Computed values

optB88-vdW//rev-vdW-DF2 run on reaction Rh(MeCp)(chd)(g) + 12 HCOOH(g) → Rh(s) + C6H6(g) + 18 CO(g) + 21/2 H2(g) + 6 H2O(g), chd: 1,3-cyclohexadiene (remark: this method missed its lab check, putting depositions too far uphill) finished: electronic reaction energy = 17.68 eV, reaction free energy with each gas at 1 bar (200 °C) = -0.68 eV, reaction free energy with each gas at 1 bar (300 °C) = -3.85 eV, reaction free energy with each gas at 1 bar (400 °C) = -7.03 eV
r²SCAN+rVV10 run on clean Al(111), surface Al atom (bonded to 9 Al, and to F of the adsorbate; 0.3 Å above the adsorbate-free surface's top heavy atom; one of 3 alike) beside intact adsorbed MoF6, areal coverage of 0.91 per square nanometer (remark: at best metastable, as a reacted form is lower) finished: shortest bond length Al-Al = 2.79 Å, longest bond length Al-Al = 2.99 Å, bond length Al-F (to the adsorbate) = 1.78 Å
optB88-vdW//rev-vdW-DF2 run on AlClI2* → AlI2* + Cl* on Al/Cu-terminated θ-CuAl2(101) (remark: the same calculation in rev-vdW-DF2 missed its lab check) finished: activation barrier from the adsorbed reactant = 0.14 eV, energy of the transition state relative to the gas-phase reactant = -1.76 eV
RPBE run on hcp cobalt (P6_3/mmc), diffusion of Co-site In via Co vacancies, path: the lowest for long-range travel finished: migration barrier = 1.10 eV
HSE06 on r²SCAN+rVV10 geometries run on polar orthorhombic (Pca21) Hf0.75Zr0.25O2 with Si on 3.12% of the cation sites, fully relaxed, single Hf23Zr8SiO64 SQS (remark: not checked against measurements) finished: calculated band gap (counting any defect levels) = 5.77 eV
HISS run on c-boron nitride, V_N, spin state with total moment 1 μB for defect charge 0 and 0 μB for defect charge -1 finished: mass-weighted displacement ΔQ between the charge states (0/-1) = 1.68 amu^½ Å, largest displacement of an atom between the charge states (0/-1) = 0.23 Å
r²SCAN run on MoP (molybdenum phosphide) (P-6m2), self-supporting film (orientation (11-20), thickness 1.13 nm), 7 layers of atoms, upper face decorated with ordered nitrogen adatoms at an areal density of 5.6 nm⁻² (remark: this method missed its lab check on elements' work functions; magnetic here, unlike the bulk, perhaps spuriously) finished: work function (mean of the top and bottom faces) = 4.83 eV
HSE06 on r²SCAN geometries run on a-In–Ga–Zn–O with cation ratio In:Ga:Zn = 1:3:2, O atom (bonded to 1 Ga and 2 Zn at 1.85 to 1.95 Å), melt-quench model no. 8, without defects (remark: such values missed their lab check; a learned potential made the glass) finished: quadrupole coupling C_Q of ¹⁷O = 4.68 MHz
DD-PBE0 on HSE06 geometries run on wurtzite zinc oxide, Ag_Zn–Li_Zn, charge -1, spin 1/2, about Cs symmetry, nucleus: Zn with 4 O at 1.92 to 1.98 Å, 3.21 Å from the atom with the most spin, mean of 2 alike (remark: the isotropic part lacks core polarization) finished: isotropic ⁶⁷Zn hyperfine coupling a = -7.21 MHz, axial ⁶⁷Zn hyperfine coupling b (A∥ = a + 2b) = -0.55 MHz
r²SCAN+rVV10 run on clean (110)-oriented InAs surface, neutral Ge atom on In's site, slab model with a 1.57 nm² lateral cell (remark: this method missed its lab check) finished: segregation energy from the sixth atomic layer to the top atomic layer (negative if favourable) = -0.50 eV, segregation energy from the sixth atomic layer to the second atomic layer (negative if favourable) = -0.11 eV, segregation energy from the sixth atomic layer to the third atomic layer (negative if favourable) = -0.08 eV, segregation energy from the sixth atomic layer to the fourth atomic layer (negative if favourable) = -0.01 eV
r²SCAN run on indium zinc oxide (amorphous, 1 In per 2 Zn), Zn atom (bonded to 5 O; 3.60 Å from the defect) at interstitial H (charge +1; as a hydroxyl; nearest metals Zn at 2.5 Å, Zn at 2.5 Å, Zn at 2.7 Å, Zn at 2.7 Å and In at 2.8 Å) (remark: not checked against measurements; a learned potential made the glass; without the cell's charged background, about 0.2 eV higher per unit of positive charge; with the core hole its sign may differ) finished: initial-state Zn 1s binding-energy shift (relative to its element's mean in the defect-free film) = -0.55 eV, initial-state Zn 1s binding-energy shift (relative to the same atom without the defect) = -0.02 eV
harmonic transition-state theory on optB88-vdW//rev-vdW-DF2 run on the reaction Co(tmeda)Cl2* → Co(CH3N(CH2)CH2CH2N(CH3)CH3)Cl2* + H* on Co/Si-terminated CoSi(100) precovered with 2.6 N(CH3)2 per nm², 1.56 nm² cell, tmeda: tetramethylethylenediamine (remark: the same calculation in rev-vdW-DF2 missed its lab check on clean surfaces' barriers; an adsorbed state may be short-lived; the barrier may be far too high, as the path may not begin at the reactant's lowest pose; may be too fast, as any rise to the separated fragments isn't counted) finished: log10 of the forward rate constant in s⁻¹ (200 °C) = -2.8, log10 of the forward rate constant in s⁻¹ (300 °C) = 0.0, log10 of the forward rate constant in s⁻¹ (400 °C) = 2.0
CCSD(T)//ωB97X-D3(BJ) run on gas-phase reaction WOF4 + HN(CH3)2 → WO(N(CH3)2)F3 + HF (remark: the same calculation in ωB97M-V missed its lab check on activation energies; the saddle lies below the separated products; its basis overbinds saddles with such heavy atoms, so the barrier is probably too low) finished: activation enthalpy at 298 K (from separated reactants, singlet path) = 11.8 kJ/mol
HSE run on N substituting for O near the SiO2/GaN interfaces on both polar faces, 0.7 Å from the Ga-face GaN (0001) interface (interface 1) into the amorphous SiO2, bonded to 2 Ga + 1 Si (remark: one site in one model) finished: net spin moment (charge state -1) = 0.00 μB, length of the N atom's shortest bond, to Si (charge state -1) = 1.705 Å, intrinsic atomic orbital (IAO) charge of the N atom (charge state -1) = -0.98 e
rev-vdW-DF2//r²SCAN+rVV10 run on ZnEt2 adsorbed on Ge(100)-(2×1), with one SH and one H on each dimer, and every SH on the same side of the row, coverage 0.78 per nm², reacted: split into ZnC2H6S (with SH from the surface, unbound) and C2H5 (on Ge), 1 Zn-C bond opened (remark: not checked against measurements; other products may be lower) finished: reactive adsorption energy from the gas (negative if exothermic) = -0.98 eV
r²SCAN on r²SCAN+rVV10 geometries run on p(2×2) asymmetric-dimer reconstruction of clean Si(100), Zr atom (bonded to 4 N, and to 2 Si of the surface) of intact adsorbed Zr(NEtMe)4, areal coverage of 0.42 per square nanometer (remark: partly dissociated, with a bond stretched by over 18%) finished: Bader charge of Zr (ground state) = 2.25 e